otherwise bare In$_{0.5}$Ga$_{0.5}$As(110) slab with adsorbed GaMe3, coverage 0.69 per nm², reacted: split into GaC2H6 (on As) and CH3 (on Ga), 1 Ga-C bond opened
functional: HSE06-D3//r2SCAN+rVV10
remark: the same calculation in r2SCAN+rVV10 missed its lab check; the alloy is an ordered stand-in; other products may be lower
energy of reactive adsorption from the gas phase, negative for exothermic adsorption: -1.63 eV

SiH$_2$Cl$_2$ adsorbed on the clean Ta(110) surface, coverage 0.81 per nm², reacted: split into SiH (on Ta), H (on Ta) and 2 × Cl (on Ta), 1 Si-H and 2 Si-Cl bonds opened
functional: r2SCAN+rVV10
remark: this method missed its lab check
energy of reactive adsorption from the gas phase, negative for exothermic adsorption: -6.51 eV

Ga(NMe2)3 adsorbed on α-cristobalite SiO2(101) with 4.9 single silanols per nm², coverage 0.61 per nm², reacted: GaC6H19N3 (with H from the surface, on O)
functional: rev-vdW-DF2//r2SCAN+rVV10
remark: the same calculation in r2SCAN+rVV10 missed its lab check; counts from the monomer, though the vapour can be largely dimers; other products may be lower
energy of reactive adsorption from the gas phase, negative for exothermic adsorption: -2.39 eV

SiH$_2$Cl$_2$ on bare alpha-Al$_2$O$_3$(0001), coverage 0.73 per nm², reacted: split into SiH2 (on O) and 2 × Cl (on Al), 2 Si-Cl bonds opened
functional: RPBE-D3//r2SCAN+rVV10
remark: not checked against measurements; other products may be lower
energy of reactive adsorption from the gas phase, negative for exothermic adsorption: -2.89 eV

ZnMe2 adsorbed on Si(100)-(2×1), with one Cl on each dimer atom, coverage 0.85 per nm², reacted: split into ZnCH3Cl (with Cl from the surface, unbound) and CH3 (on Si), 1 Zn-C bond opened
functional: r2SCAN+rVV10
remark: not checked against measurements; other products may be lower
energy of reactive adsorption from the gas phase, negative for exothermic adsorption: -1.16 eV

XeF2 adsorbed on hydroxylated monoclinic HfO2(-111), with 2.3 terminal OH, 2.3 bridging OH and 2.3 H2O per nm², coverage 0.76 per nm², reacted: split into Xe (unbound) and 2 × F (on Hf), 2 Xe-F bonds opened
functional: RPBE-D3//r2SCAN+rVV10
remark: not checked against measurements; other products may be lower
energy of reactive adsorption from the gas phase, negative for exothermic adsorption: -2.01 eV

COS adsorbed on the clean Ru(0001) surface, coverage 0.99 per nm², reacted: split into CO (on Ru) and S (on Ru), 1 S-C bond opened
functional: vdW-DF2
remark: the same calculation in r2SCAN+rVV10 missed its lab check; other products may be lower
energy of reactive adsorption from the gas phase, negative for exothermic adsorption: -3.30 eV

CH$_2$ adsorbed at the hydroxylated (001) surface of anatase TiO$_2$, with a terminal OH density of 4.7 nm⁻², coverage 0.78 per nm², reacted: CH3 (with H from the surface, on O)
functional: rev-vdW-DF2//r2SCAN+rVV10
remark: not checked against measurements; the real surface's reconstruction is left out; other products may be lower
energy of reactive adsorption from the gas phase, negative for exothermic adsorption: -3.85 eV

MgCp2 adsorbed on Si0.5Ge0.5(100)-(2×1), with one Cl on each dimer atom, coverage 0.82 per nm², reacted: MgC10H10Cl (with Cl from the surface, on Cl and Si), 3 Mg-C and 1 C-H bonds opened and 1 C-H bond formed
functional: ωB97M-V//r2SCAN+rVV10
remark: not checked against measurements; one random arrangement of the alloy; other products may be lower
energy of reactive adsorption from the gas phase, negative for exothermic adsorption: -0.83 eV

MeSO3H adsorbed on TiN(111), with a full layer of O in the places of the next N, and H on one O in three, coverage 1.08 per nm², reacted: split into CH3SO3 (unbound) and H (on O), 1 O-H bond opened
functional: r2SCAN+rVV10
remark: not checked against measurements; an idealized termination; other products may be lower
energy of reactive adsorption from the gas phase, negative for exothermic adsorption: -1.20 eV

Ru(EtCp)2 adsorbed on bare RuAl(110), coverage 1.00 per nm², reacted: split into RuC14H17 (on Al and Ru) and H (on Ru), 2 Ru-C and 1 C-H bonds opened
functional: r2SCAN+rVV10
remark: this method missed its lab check; other products may be lower
energy of reactive adsorption from the gas phase, negative for exothermic adsorption: -2.38 eV

HCl adsorbate on a bare m-ZrO$_2$(-111) slab, coverage 0.75 per nm², reacted: split into Cl (on Zr) and H (on O), 1 Cl-H bond opened
functional: rev-vdW-DF2//r2SCAN+rVV10
remark: not checked against measurements
energy of reactive adsorption from the gas phase, negative for exothermic adsorption: -1.86 eV

MoO$_2$Cl$_2$ on clean AlN(10-10), coverage 1.08 per nm², reacted: split into MoO2Cl (on Al and N) and Cl (on Al), 1 Mo-Cl bond opened
functional: HSE06-D3//r2SCAN+rVV10
remark: not checked against measurements; other products may be lower
energy of reactive adsorption from the gas phase, negative for exothermic adsorption: -5.16 eV

InMe3 adsorbed on Mo(110), with half a layer of O in threefold hollows (2×1), coverage 0.89 per nm², reacted: split into InCH3 (on Mo) and 2 × CH3 (on Mo), 2 In-C bonds opened
functional: r2SCAN+rVV10
remark: not checked against measurements; other products may be lower
energy of reactive adsorption from the gas phase, negative for exothermic adsorption: -2.27 eV

SiHCl$_3$ adsorbate on hydroxylated hexagonal wurtzite ZnO(10-10) with surface densities of 3.0 nm⁻² terminal OH, 3.0 nm⁻² bridging OH and 3.0 nm⁻² H$_2$O, coverage 0.75 per nm², reacted: split into SiOH2Cl2 (with OH from the surface, unbound) and Cl (on Zn), 1 Si-Cl bond opened
functional: ωB97M-V//r2SCAN+rVV10
remark: not checked against measurements; other products may be lower
energy of reactive adsorption from the gas phase, negative for exothermic adsorption: -1.71 eV

SiMe2Cl2 adsorbed on bare CoSi2(111), ending in a Si-Co-Si trilayer, coverage 0.91 per nm², reacted: split into SiC2H6Cl (on Co) and Cl (on Co and Si), 1 Si-Cl bond opened
functional: vdW-DF2
remark: not checked against measurements; other products may be lower
energy of reactive adsorption from the gas phase, negative for exothermic adsorption: -0.40 eV

ZnMe2 adsorbed on hydroxylated β-Ga2O3(010), with 5.8 terminal OH and 5.8 bridging OH per nm², coverage 0.73 per nm², reacted: split into ZnCH3 (on O) and CH3 (on Ga), 1 Zn-C bond opened
functional: r2SCAN+rVV10
remark: not checked against measurements; other products may be lower
energy of reactive adsorption from the gas phase, negative for exothermic adsorption: -1.43 eV

SiH$_4$ adsorbed on GaN(0001) with OH on 3/4 of the top Ga atoms and H$_2$O on the remaining 1/4, coverage 0.95 per nm², reacted: split into SiOH4 (with OH from the surface, unbound) and H (on Ga), 1 Si-H bond opened
functional: RPBE-D3//r2SCAN+rVV10
remark: not checked against measurements; the slab has an unscreened polarization field; the surface is metastable, as it has a lower form; other products may be lower
energy of reactive adsorption from the gas phase, negative for exothermic adsorption: -0.61 eV

AlEt3 adsorbed on hydroxylated rutile SnO2(110), with 4.7 terminal OH and 4.7 bridging OH per nm², coverage 0.78 per nm², reacted: split into AlC4H10 (on O) and C2H6O (with OH from the surface, unbound), 1 Al-C bond opened
functional: rev-vdW-DF2//r2SCAN+rVV10
remark: not checked against measurements; electrons probably enter the slab's conduction band, so it's sensitive to the cell and method; depends on the slab's thickness; counts from the monomer, though the vapour can be largely dimers; other products may be lower
energy of reactive adsorption from the gas phase, negative for exothermic adsorption: -2.34 eV

tricarbonyl(2,3-dimethylbutadiene)ruthenium adsorbed on W(110), with half a layer of O in threefold hollows (2×1), coverage 0.88 per nm², reacted: split into RuC8H10O2 (on W) and CO (on W), 1 Ru-C bond opened
functional: vdW-DF2
remark: not checked against measurements; other products may be lower
energy of reactive adsorption from the gas phase, negative for exothermic adsorption: -0.30 eV

WO2Cl2 adsorbed on bare Cu(111), coverage 1.14 per nm², reacted: split into WO2Cl (on Cu) and Cl (on Cu), 1 W-Cl bond opened
functional: r2SCAN+rVV10
remark: this method missed its lab check; other products may be lower
energy of reactive adsorption from the gas phase, negative for exothermic adsorption: -1.85 eV

B$_2$H$_6$ on Ir(111) precovered with 0.25 ML O in fcc sites, (2×2) cell, coverage 0.98 per nm², reacted: split into B2H4 (on Ir and O) and 2 × H (on Ir), 2 B-H bonds opened
functional: vdW-DF2
remark: not checked against measurements; other products may be lower
energy of reactive adsorption from the gas phase, negative for exothermic adsorption: -1.03 eV

SiMe2Cl2 adsorbed on bare Rh(111), coverage 1.01 per nm², reacted: split into SiC2H6Cl (on Rh) and Cl (on Rh), 1 Si-Cl bond opened
functional: r2SCAN+rVV10
remark: this method missed its lab check; other products may be lower
energy of reactive adsorption from the gas phase, negative for exothermic adsorption: -2.33 eV

clean p(2×2) Ge(100) with tilted (buckled) surface dimers and adsorbed SF$_4$, coverage 0.78 per nm², reacted: split into SF2 (on Ge) and 2 × F (on Ge), 2 S-F bonds opened
functional: RPBE-D3//r2SCAN+rVV10
remark: the same calculation in r2SCAN+rVV10 missed its lab check; other products may be lower
energy of reactive adsorption from the gas phase, negative for exothermic adsorption: -2.74 eV